Simulation summary

| Compound | System | Method | Remark | Activation energy from the adsorbed state [eV] | ΔE‡ measured from the infinitely separated reactants [eV] | Activation energy of the reverse reaction starting from the adsorbed products [eV] |
|---|---|---|---|---|---|---|
| hydroxylated α-cristobalite SiO2(101) with 4.9 single silanols per nm² | reaction O-WCl4* + GeH4 → O-WHCl3* + GeH3Cl (ligand swap with a co-reactant; following O-H* + WCl5 → O-WCl4* + HCl; the grafted W is bonded to one O and one OH of the surface), 1.63 nm² cell | HSE06-D3(BJ)//r2SCAN+rVV10 with a ωB97M-V cluster correction | not checked against measurements | 0.91 | 0.59 | 0.69 |